1. trigonal Ni₂ZnF₆ (P-31m, trigonal), element: F, temperature: 800, vacancies: 2: PET-OMat, by classical dynamics (remark: an upper limit) log10 of the F tracer diffusion coefficient (or its upper bound) at 800 K with 2% F vacancies, from MD with a universal interatomic potential -8.05 cm²/s, log10 partial ionic conductivity of fluorine at 800 K with 2% of F sites unoccupied (MD with a universal ML force field, value or upper bound) -2.88 S/cm